{"formula": "CaCdCu4O6", "sg": "Pmm2", "xc": "r²SCAN", "mean distance from Cd to its 6 nearest neighbours [Å]": 2.350}
{"formula": "monoclinic Sr2CdC3N6", "sg": "C2/m, monoclinic", "xc": "r²SCAN", "mean distance from Cd to its 6 nearest neighbours [Å]": 2.416, "mean distance from Sr to its 6 nearest neighbours [Å]": 2.611}
{"formula": "thortveitite-type Cd2V2O7", "xc": "r²SCAN", "mean distance from Cd to its 6 nearest neighbours [Å]": 2.309}
{"formula": "orthorhombic ScRhZn2Cd2", "sg": "Imm2, orthorhombic", "xc": "HSE06", "mean distance from Cd to its 6 nearest neighbours [Å]": 2.649}